amorphous HfO2 on monolayer MoS2, O atom (bonded to 3 Hf at 2.12 to 2.29 Å; 0.0 Å from the defect's centre; 2.0 Å into the amorphous HfO2 from the interface) at an O dangling bond (backed by three Hf) (charge 0; spin moment 1 μB; 2.0 Å into the amorphous HfO2 from the interface) in a stack by HSE06 ΔSCF on HSE06+D3(BJ) geometries (remark: atoms' shifts narrowly missed their lab check; one small model of the interface; the mean of any spin-split line; the carrier is trapped on other atoms nearby) -> ΔBE(O 1s) vs. the interior mean of defect-free amorphous HfO2 -0.42 eV
hexagonal lanthana, Hf_La–O_i complex, charge -1, atom: O with 1 Hf at 2.03 Å and 3 La at 2.49 to 2.58 Å, 2.0 Å from the defect by r2SCAN ΔSCF (remark: such values missed their lab check) -> O 1s binding energy shift with respect to the corresponding site in the pristine bulk 0.41 eV, O 1s core-level shift with respect to the site-averaged pristine bulk value 0.54 eV, O 1s initial-state CLS vs. the equivalent site in defect-free bulk 0.30 eV, screening contribution to the O 1s binding-energy shift with respect to the corresponding site in the pristine crystal 0.11 eV
amorphous HfO2/amorphous InGaZnO4 heterostructure, O atom (bonded to 2 Zn at 1.85 to 1.87 Å and 1 In at 2.01 Å; 3.8 Å from the defect's centre; at the interface) at an O vacancy with added F (charge +1; 0.8 Å into the amorphous InGaZnO4 from the interface) in a stack by r2SCAN ΔSCF on HSE06 geometries (remark: atoms' shifts narrowly missed their lab check; one small model of the interface; includes a wider rearrangement of the stack; atoms move off their sites) -> core-level O 1s binding-energy shift (relative to the mean line inside the atom's own layer without the defect) -0.37 eV
amorphous ternary oxide containing indium and gallium in a mole ratio of 1 to 1, O atom (of a hydroxyl; neighbours In at 2.09 Å (which has 6 O), In at 2.23 Å (5 O); H at 0.980 Å; 0.98 Å from the defect) at interstitial H (charge -1; as a hydroxyl; nearest metals Ga at 2.4 Å, In at 2.5 Å, In at 2.6 Å, Ga at 2.6 Å and Ga at 2.8 Å) by HSE06 ΔSCF on r2SCAN geometries (remark: a learned potential made the glass; it may ionize in a larger cell; metals trap two of the electrons, and in HSE06 such forms are almost never as stable as charge +1; includes a lasting rearrangement of the glass; without the cell's charged background, about 0.2 eV higher per unit of positive charge) -> E_B(O 1s) − ⟨E_B(O 1s, defect-free film)⟩ 0.08 eV
zirconium orthosilicate in I41/amd, P_Si–V_Si complex, charge -3, atom: O with 1 P at 1.55 Å and 2 Zr at 2.20 to 2.39 Å, 1.5 Å from the defect by PBEsol ΔSCF on r2SCAN geometries (remark: such values missed their lab check) -> O 1s core-level shift relative to the perfect crystal 0.33 eV
SiO2 on 4H-SiC(11-20), O atom (bonded to 2 Si at 1.61 Å with an angle of 164°; 2.0 Å from the defect's centre; 4.1 Å into the amorphous SiO2 from the interface) at an O vacancy (charge 0; 4.4 Å into the amorphous SiO2 from the interface) in a stack by HSE06 ΔSCF (remark: atoms' shifts narrowly missed their lab check; one small model of the interface) -> O 1s core-level shift relative to the same atom in the defect-free structure -0.03 eV
HfO2 (amorphous, bare surface), O atom (in C2H3O2; bonded to C, and to Hf of the surface) of reacted acetic acid (split into C2H3O2 (on Hf) and H (on O)), 0.84 nm⁻² coverage by PBEsol ΔSCF on r2SCAN+rVV10 geometries (remark: not checked against measurements; one small patch, and a learned potential made the glass; other products may be lower) -> O 1s binding energy shift relative to O bonded to C in gas-phase AcOH -1.08 eV
amorphous In-Ga oxide (In:Ga = 1:5), O atom (neighbours Ga at 1.83 Å (which has 5 O), Ga at 2.00 Å (5 O), In at 2.08 Å (6 O); 2.41 Å from the defect) at interstitial H (charge -1; as H on metal; nearest metals Ga at 1.5 Å, Ga at 2.7 Å, Ga at 2.8 Å, Ga at 2.9 Å and Ga at 3.1 Å) by HSE06 ΔSCF on r2SCAN geometries (remark: not checked against measurements; a learned potential made the glass; usually not the lowest form at this charge; without the cell's charged background, about 0.2 eV higher per unit of positive charge) -> E_B(O 1s) − ⟨E_B(O 1s, defect-free film)⟩ -0.14 eV
amorphous Al2O3 on β-Ga2O3(-201), O atom (bonded to 3 Al at 1.76 to 1.84 Å; 2.4 Å from the defect's centre; 1.0 Å into the amorphous Al2O3 from the interface) at an O vacancy (charge 0; 1.9 Å into the amorphous Al2O3 from the interface) in a stack by HSE06 ΔSCF (remark: atoms' shifts narrowly missed their lab check; one small model of the interface; the glass has partly ordered) -> O 1s core-level shift relative to the same atom in the defect-free structure -0.09 eV
amorphous multicomponent oxide with In, Ga and Zn cations in a mole ratio of 10:1:1, O atom (neighbours Zn at 1.88 Å (which has 4 O), In at 2.08 Å (6 O), Zn at 2.11 Å (5 O), In at 2.40 Å (6 O); 2.57 Å from the defect) at interstitial H (charge -1; as H on metal; nearest metals Zn at 1.8 Å, In at 1.9 Å, In at 2.9 Å, In at 3.3 Å and In at 3.4 Å) by HSE06 ΔSCF on r2SCAN geometries (remark: not checked against measurements; a learned potential made the glass; the structure isn't a minimum in HSE06; usually not the lowest form at this charge; without the cell's charged background, about 0.2 eV higher per unit of positive charge) -> E_B(O 1s) − ⟨E_B(O 1s, defect-free film)⟩ -0.72 eV
amorphous In-Zn oxide (In:Zn = 2:1), O atom (neighbours Zn at 2.06 Å (which has 4 O), In at 2.12 Å (5 O), In at 2.17 Å (6 O), In at 2.37 Å (6 O)), defect-free, quenched sample 6 by HSE06 ΔSCF on r2SCAN geometries (remark: not checked against measurements; a learned potential made the glass) -> E_B(O 1s) − ⟨E_B(O 1s, defect-free film)⟩ -0.44 eV
amorphous ternary oxide containing indium and gallium in a mole ratio of 1 to 2, O atom (neighbours Ga at 1.86 Å (which has 4 O), Ga at 1.87 Å (3 O), In at 2.27 Å (6 O); 2.2 Å from the defect) at an O vacancy (charge 0; the missing O was bonded to 1 In and 2 Ga; nearest metals Ga at 1.2 Å, In at 2.2 Å, Ga at 2.6 Å, Ga at 2.8 Å and Ga at 3.5 Å) by HSE06 ΔSCF on r2SCAN geometries (remark: not checked against measurements; a learned potential made the glass) -> E_B(O 1s) − ⟨E_B(O 1s, defect-free film)⟩ -0.28 eV
gaseous formic acid (HCOOH), O atom (bonded to H and C), isolated, in vacuum by all-electron r2SCAN ΔSCF on r2SCAN+rVV10 geometries -> O 1s core-level shift with respect to O bound to 2 H atoms in gaseous H2O 0.87 eV
amorphous multicomponent oxide with In, Ga and Zn cations in a mole ratio of 3:1:1, O atom (neighbours Zn at 1.86 Å (which has 3 O), Zn at 1.93 Å (4 O), Zn at 1.94 Å (4 O); 3.38 Å from the defect) at an O vacancy with one H 3.9 Å away (charge -1; as H on metal; the missing O was bonded to 2 In and 1 Zn; the metals nearest to the vacant site are Ga at 1.1 Å, Zn at 1.8 Å, Zn at 2.0 Å, In at 3.3 Å and Zn at 3.4 Å) by LAK ΔSCF on r2SCAN geometries (remark: not checked against measurements; a learned potential made the glass; it may ionize in a larger cell; metals trap two of the electrons, and in HSE06 such forms are almost never as stable as charge +1; without the cell's charged background, about 0.2 eV higher per unit of positive charge) -> E_B(O 1s) − ⟨E_B(O 1s, defect-free film)⟩ -0.60 eV
amorphous ternary oxide containing indium and gallium in a mole ratio of 3 to 1, O atom (neighbours In at 2.07 Å (which has 5 O), In at 2.13 Å (6 O), In at 2.14 Å (5 O)), defect-free, melt-quenched sample 8 by r2SCAN ΔSCF (remark: not checked against measurements; a learned potential made the glass) -> E_B(O 1s) − ⟨E_B(O 1s, defect-free film)⟩ -0.26 eV
amorphous ZrO2/amorphous Al2O3 heterostructure, O atom (bonded to 3 Zr at 2.08 to 2.18 Å; 2.6 Å from the defect's centre; 4.5 Å into the amorphous ZrO2 from the other interface) at an O vacancy (charge 0; 5.5 Å into the amorphous ZrO2 from the interface) in a stack by PBEsol ΔSCF on HSE06 geometries (remark: atoms' shifts narrowly missed their lab check; one small model of the interface) -> O 1s core-level shift relative to the same atom in the defect-free structure 0.04 eV, initial-state O 1s binding energy shift relative to the same atom in the defect-free structure 0.14 eV, core-hole screening contribution to the O 1s shift with respect to the same atom in the absence of the defect -0.10 eV
amorphous ternary oxide containing indium and zinc in a mole ratio of 5 to 1, O atom (of a hydroxyl; neighbours Zn at 1.97 Å (which has 5 O), In at 2.18 Å (5 O); H at 0.974 Å; 0.97 Å from the defect) at interstitial H (charge -1; as a hydroxyl; nearest metals Zn at 2.5 Å, In at 2.6 Å, In at 2.6 Å, In at 2.7 Å and In at 3.1 Å) by r2SCAN ΔSCF (remark: a learned potential made the glass; it may ionize in a larger cell; metals trap two of the electrons, and in HSE06 such forms are almost never as stable as charge +1; includes a lasting rearrangement of the glass; without the cell's charged background, about 0.2 eV higher per unit of positive charge) -> E_B(O 1s) − ⟨E_B(O 1s, defect-free film)⟩ 0.72 eV
amorphous ternary oxide containing gallium and zinc in a mole ratio of 1 to 2, O atom (neighbours Zn at 1.89 Å (which has 2 O), Zn at 1.92 Å (4 O), Zn at 1.95 Å (4 O); 2.8 Å from the defect) at an O vacancy (charge 0; the missing O was bonded to 4 Zn; nearest metals Zn at 1.4 Å, Zn at 1.4 Å, Zn at 1.7 Å, Zn at 3.1 Å and Zn at 3.4 Å) by LAK ΔSCF on r2SCAN geometries (remark: not checked against measurements; a learned potential made the glass) -> E_B(O 1s) − ⟨E_B(O 1s, defect-free film)⟩ -0.92 eV
W(110)/m-HfO2(010)/W(110) MIM structure with 5.6 added oxygen atoms per nm², O atom (bonded to 2 W at 2.04 to 2.11 Å and 1 Hf at 2.05 Å; 3.6 Å from the defect's centre; 1.6 Å into the monoclinic HfO2(010) from the electrode's outer plane) at H on O's site (1.8 Å into the monoclinic HfO2(010) from the electrode's outer plane) in a stack by r2SCAN ΔSCF (remark: atoms' shifts narrowly missed their lab check; one small model of the interface; includes a wider rearrangement of the stack; the shift's zero is unsure by a few tenths of an eV) -> O 1s XPS chemical shift relative to the average binding energy 3–5.5 Å from the metal electrode in defect-free monoclinic HfO2(010) -0.75 eV
amorphous Ga-Zn oxide (Ga:Zn = 1:1), O atom (of a hydroxyl; neighbours Ga at 1.98 Å (which has 5 O), Zn at 2.08 Å (5 O), Zn at 2.25 Å (5 O); H at 0.983 Å; 0.98 Å from the defect) at interstitial H (charge +1; as a hydroxyl; nearest metals Zn at 2.5 Å, Ga at 2.5 Å, Zn at 2.5 Å, Zn at 2.6 Å and Ga at 2.8 Å) by HSE06 ΔSCF on r2SCAN geometries (remark: a learned potential made the glass; includes a lasting rearrangement of the glass; without the cell's charged background, about 0.2 eV higher per unit of positive charge) -> E_B(O 1s) − ⟨E_B(O 1s, defect-free film)⟩ 1.44 eV
amorphous In-Ga-Zn oxide (In:Ga:Zn = 5:1:3), O atom (neighbours In at 2.05 Å (which has 5 O), Zn at 2.05 Å (4 O), Zn at 2.06 Å (4 O), In at 2.16 Å (5 O); 2.5 Å from the defect) at an O vacancy (charge +2; the missing O was bonded to 2 In and 2 Zn; nearest metals In at 2.3 Å, In at 2.5 Å, Zn at 2.5 Å, Zn at 2.7 Å and Zn at 2.8 Å) by LAK ΔSCF on r2SCAN geometries (remark: not checked against measurements; a learned potential made the glass; includes a lasting rearrangement of the glass; without the cell's charged background, about 0.2 eV higher per unit of positive charge) -> E_B(O 1s) − ⟨E_B(O 1s, defect-free film)⟩ 0.87 eV
amorphous In-Ga-Zn oxide (In:Ga:Zn = 2:1:2), O atom (of a hydroxyl; neighbours Zn at 2.07 Å (which has 4 O), In at 2.13 Å (6 O), In at 2.19 Å (5 O); H at 0.998 Å; 1.0 Å from the defect) at interstitial H (charge +1; as a hydroxyl; nearest metals Zn at 2.4 Å, Zn at 2.4 Å, In at 2.5 Å, In at 2.6 Å and Ga at 2.7 Å) by HSE06 ΔSCF on r2SCAN geometries (remark: a learned potential made the glass; without the cell's charged background, about 0.2 eV higher per unit of positive charge) -> E_B(O 1s) − ⟨E_B(O 1s, defect-free film)⟩ 1.67 eV
o-phase Hf0.5Zr0.5O2(100) on an amorphous SiO2 layer, O atom (bonded to 1 Si at 1.58 Å and 1 Hf at 2.06 Å with an angle of 98°; 5.4 Å from the defect's centre; 0.6 Å into the amorphous SiO2 from the interface) at an O vacancy with added H (charge -1; 0.3 Å into the amorphous SiO2 from the interface) in a stack by HSE06 ΔSCF (remark: atoms' shifts narrowly missed their lab check; one small model of the interface; the alloy is an ordered stand-in; atoms move off their sites; includes this model's interface dipole) -> oxygen 1s binding-energy shift relative to the mean line inside defect-free orthorhombic Hf0.5Zr0.5O2 -0.38 eV
α-cristobalite SiO2(101) surface with 4.9 single silanol groups per nm², O atom (in C4H13MoN2O; bonded to H and Mo; accepting 2 H bonds from O) of the adsorbed product of the step O-Mo(NMe2)3* + H2O → O-Mo(NMe2)2(OH)* + HNMe2 (earlier: Mo(NMe2)4 binds at O-H and loses NMe2 as HNMe2), 0.61 nm⁻² coverage by HSE06 ΔSCF on r2SCAN+rVV10 geometries (remark: not checked against measurements; not fully relaxed in its magnetic state; the product may have lower forms) -> O 1s core-level shift with respect to O bound to 2 H atoms in gaseous H2O -2.37 eV
amorphous ternary oxide containing indium and gallium in a mole ratio of 2 to 1, O atom (neighbours Ga at 2.00 Å (which has 6 O), In at 2.09 Å (6 O), In at 2.14 Å (6 O), In at 2.24 Å (6 O)), defect-free, melt-quenched sample 3 by LAK ΔSCF on r2SCAN geometries (remark: not checked against measurements; a learned potential made the glass) -> E_B(O 1s) − ⟨E_B(O 1s, defect-free film)⟩ -0.38 eV
amorphous Al2O3 on amorphous InGa3Zn2O8, O atom (bonded to 2 Ga at 1.85 to 1.89 Å and 1 Zn at 2.05 Å; 4.7 Å from the defect's centre; 1.0 Å into the amorphous InGa3Zn2O8 from the interface) at N on O's site with added H (charge 0; 1.0 Å into the amorphous InGa3Zn2O8 from the interface) in a stack by PBEsol ΔSCF on HSE06 geometries (remark: atoms' shifts narrowly missed their lab check; one small model of the interface) -> ΔBE(O 1s) vs. the interior mean of defect-free amorphous InGa3Zn2O8 -0.15 eV, O 1s ΔBE (initial-state part, ref. mean BE inside a-InGa3Zn2O8 without the defect) -0.28 eV, ΔBE(O 1s), final-state component, w.r.t. avg. BE inside defect-free a-InGa3Zn2O8 0.13 eV
amorphous Al2O3/amorphous InGaZn4O7 heterostructure, O atom (bonded to 2 Ga at 1.89 to 1.99 Å, 1 Al at 1.93 Å and 1 Zn at 2.16 Å; 3.0 Å from the defect's centre; 0.9 Å into the amorphous InGaZn4O7 from the interface) at an O vacancy with added F (charge +1; 0.3 Å into the amorphous Al2O3 from the interface) in a stack by PBEsol ΔSCF on HSE06 geometries (remark: atoms' shifts narrowly missed their lab check; one small model of the interface) -> ΔBE(O 1s) vs. the interior mean of defect-free amorphous InGaZn4O7 1.78 eV, O 1s ΔBE (initial-state part, ref. mean BE inside a-InGaZn4O7 without the defect) 1.32 eV, ΔBE(O 1s), final-state component, w.r.t. avg. BE inside defect-free a-InGaZn4O7 0.46 eV
4H-silicon carbide, Ti_Si–O_i complex, 4H polytype, charge -2, on the Si site with 4 C at 1.88 to 1.89 Å, atom: O with 3 Si at 1.77 to 1.80 Å, 1 Ti at 1.90 Å and 3 C at 2.29 to 2.31 Å, part of the defect by r2SCAN ΔSCF (remark: such values missed their lab check) -> O 1s core-level binding energy shift relative to substitutional O on the C site in charge state +2 -4.65 eV, initial-state O 1s binding-energy shift with respect to the O_C defect with charge +2 -5.27 eV, final-state component of the O 1s CLS (vs. O_C with q = +2) 0.62 eV
amorphous Al2O3 on amorphous SiO2, O atom (bonded to 1 H at 0.97 Å and 2 Si at 1.71 to 1.76 Å; bonded to the added H; 2.3 Å into the amorphous SiO2 from the interface) at interstitial H (charge +1; 3.3 Å into the amorphous SiO2 from the interface) in a stack by PBEsol ΔSCF on HSE06 geometries (remark: atoms' shifts narrowly missed their lab check; one small model of the interface; includes this model's interface dipole) -> ΔBE(O 1s) vs. the interior mean of defect-free amorphous Al2O3 4.28 eV, O 1s ΔBE (initial-state part, ref. mean BE inside a-Al2O3 without the defect) 3.34 eV, ΔBE(O 1s), final-state component, w.r.t. avg. BE inside defect-free a-Al2O3 0.94 eV
bare monoclinic ZrO2(-111), O atom (bonded to H and C, and to Zr of the surface; donating an H bond to O) of intact adsorbed EtCOOH, coverage 0.75 per nm² by PBEsol ΔSCF on r2SCAN+rVV10 geometries (remark: not checked against measurements; at best metastable, as a reacted form is lower; a bond of the surface opens) -> core-level O 1s binding-energy shift (relative to O bonded to H and C in gaseous EtCOOH) -2.39 eV
amorphous multicomponent oxide with In, Ga and Zn cations in a mole ratio of 1:1:4, O atom (neighbours Zn at 1.94 Å (which has 4 O), Zn at 2.02 Å (4 O), Zn at 2.13 Å (3 O), In at 2.15 Å (5 O); 2.59 Å from the defect) at an O vacancy (charge 0; the missing O was bonded to 1 In and 3 Zn; nearest metals Zn at 1.5 Å, Zn at 1.6 Å, Zn at 1.6 Å, In at 2.4 Å and Zn at 3.6 Å) by HSE06 ΔSCF on r2SCAN geometries (remark: not checked against measurements; a learned potential made the glass) -> E_B(O 1s) − ⟨E_B(O 1s, defect-free film)⟩ 0.02 eV
amorphous InGaZnO4 quenched at 3 K/ps, O atom (of those within 4 Å) whose 1s level changes most at an O vacancy (charge +2) by LAK ΔSCF on r2SCAN geometries (remark: not checked against measurements; a learned potential made the glass; without the cell's charged background, about 0.2 eV higher per unit of positive charge; some sites aren't minima in HSE06; some sites include a lasting rearrangement of the glass) -> mean shift in O 1s core-electron binding energy (ΔCEBE) across the 4 sites whose first coordination shell is 1 In, 1 Ga and 1 Zn, measured from the O average in the defect-free film 0.11 eV, mean shift in O 1s core-electron binding energy (ΔCEBE) across the 4 sites whose first coordination shell is 1 In, 1 Ga and 2 Zn, measured from the O average in the defect-free film 0.32 eV